DFT results

r2SCAN predicts that MgRu2Sn2 (space group P4/mbm) has a calculated VBM–CBM gap of 0.0 eV.

optB88-vdW gives the neutral tin vacancy in HfSnS$_2$Te$_2$ (space group P$\bar{3}$m1, no. 164) (supercell of 24 atoms) a near-Fermi-level density of states (DOS, window half-width ≈ 0.4 eV) of 0.284 states/eV per atom.

r2SCAN+SOC predicts that strontium-site potassium (9-fold site) in Sr$_5$Ag$_2$Zn (space group Fmmm, no. 69) (substituted fraction x = 1/20) (remark: doubtful: it includes the strain energy of another functional's geometry) has a ΔE$_{sub}$ of 0.7 eV.

r2SCAN gives the (111) surface of MnIr3 (space group Pm-3m) (8.7 Å film) a near-Fermi-level density of states (DOS, window half-width ≈ 0.2 eV) of 1.186 states/eV per atom, a degree of spin polarisation around E$_F$ of 25.86 % and a largest single-site spin moment (m$_{max}$) of 3.998 Bohr magnetons.